Calculated properties

- low-density amorphous InGaZnO4 (5.24 g/cm³), O atom (neighbours In at 2.12 Å (which has 4 O), In at 2.15 Å (5 O), Zn at 2.15 Å (4 O); 2.22 Å from the defect) at an O vacancy (charge +2; the missing O was bonded to 1 In, 1 Ga and 1 Zn; nearest metals In at 1.8 Å, Zn at 2.1 Å, Ga at 2.5 Å, Zn at 2.8 Å and Zn at 3.1 Å): LAK ΔSCF on r2SCAN geometries (remark: not checked against measurements; a learned potential made the glass; includes a lasting rearrangement of the glass; without the cell's charged background, about 0.2 eV higher per unit of positive charge) EB(O 1s) − ⟨EB(O 1s, defect-free film)⟩ 0.29 eV